crystal & case & theory & remark & binding energy Eb of the arsenic 3d5/2 level with respect to the vacuum level of the surface without adsorbates (calibrated to one measured line) [eV] \\
\hline
bare GaAs(110) & surface As atom (bonded to 3 Ga, and to Pt of the adsorbate; 0.2 Å below the adsorbate-free surface's top heavy atom) beside intact adsorbed Pt(MeCp)Me3, coverage 0.74 per nm² & r2SCAN ΔSCF on r2SCAN+rVV10 geometries & its lab check passed, but had no case like this; partly dissociated, with a bond stretched by over 18%; its calibration, in a metal, may not carry over & 45.75 \\